## orthorhombic HfO2 (space group Pbca, antipolar), epitaxially strained to the (011) plane of the polar phase at 0% biaxial strain, in its own lowest-energy orientation
HSE06 on r2SCAN+rVV10 geometries results
remark: not checked against measurements
film energy relative to the polar orthorhombic phase (Pca2_1) film: -13.9 meV per formula unit